Simulation summary

Calculations on CuScS2 (space group I-42d) with PBEsol yield a G_Hill of 11.42 GPa, a modulus of elasticity (Hill average) of 32.68 GPa, a c11 of 88.10 GPa, a c12 of 68.34 GPa and a c13 of 75.14 GPa. Calculations on Al2S3 (space group No. 109) (fixed Al2Se3 cell) with MACE-MPA-0 (machine-learned potential) yield a G_Hill of 16.72 GPa, a modulus of elasticity (Hill average) of 38.23 GPa, a c11 of 55.90 GPa, a c12 of -0.72 GPa, a c13 of 2.95 GPa and a c33 of 39.81 GPa. Calculations on BiSn4Ga2As (space group No. 39) with PET-OMat-S (machine-learned potential) yield a G_Hill of 18.52 GPa, a modulus of elasticity (Hill average) of 47.70 GPa, a frequency of the highest optical mode at Γ in the computed cell of 207.1 cm^-1, a total-energy difference E − E(ordered I-4) of 7.582 meV atom⁻¹, a νH of 0.288 and a longitudinal wave velocity of the polycrystalline aggregate of 3.311 km/s. Calculations on Ba2AlSbO6 (space group Fm-3m) with MACE-MPA-0 (machine-learned potential) yield a G_Hill of 81.35 GPa, a modulus of elasticity (Hill average) of 205.3 GPa, a c11 of 200.0 GPa, a c12 of 115.6 GPa, a c44 of 126.0 GPa and a νH of 0.262.